Cs2Fe(SO4)2 (C2/m)
functional: DFT (r2SCAN)
calculated direct gap E$_{g}$^dir: 1.30 eV

CdIn$_{4}$P$_{4}$Se (R3m)
functional: HSEsol
calculated direct gap E$_{g}$^dir: 1.23 eV
mass density: 5.03 g/cm³
energy relative to the most stable decomposition products: 13 meV per atom

CaBeH$_{4}$ (I4$_{1}$/amd)
functional: DFT (r2SCAN)
calculated direct gap E$_{g}$^dir: 4.78 eV

Rb$_{2}$MgSnS$_{4}$ (C2)
functional: hybrid DFT (HSE06)
calculated direct gap E$_{g}$^dir: 3.61 eV

ordered Cs$_{0.5}$Li$_{0.5}$Sn (Fd$\bar{3}$m)
functional: hybrid DFT (HSE06)
calculated direct gap E$_{g}$^dir: 1.00 eV

KCoCrF$_{6}$ (F$\bar{4}$3m)
functional: r2SCAN+U
calculated direct gap E$_{g}$^dir: 3.60 eV

Tl2Cu2SnSe4 (Fmm2)
functional: hybrid DFT (HSE06)
calculated direct gap E$_{g}$^dir: 1.01 eV

V3O5 (Cmc21)
functional: r2SCAN+U
calculated direct gap E$_{g}$^dir: 0.60 eV
measured: V3O5 (semiconducting low-temperature phase, P2/c): optical gap = 0.62 eV (single crystal, 296 K, direct-transition plot, approximate, reflectance)